When substitutional lithium on the cobalt site (Li_Co) in B2 SiCo (1 out of 16) is calculated with SevenNet-l3i5 (machine-learned potential), the substitution energy E_sub is 0.33 eV.

When Tl3NSeS2 (Cm) is calculated with PET-MAD-S 1.6 (machine-learned potential) (remark: doubtful: it relaxed to a cell whose proportions differ from the given one's by over 8%), the polycrystalline transverse sound velocity is 0.973 km/s and the elastic-constant Debye temperature T_D is 111.9 K.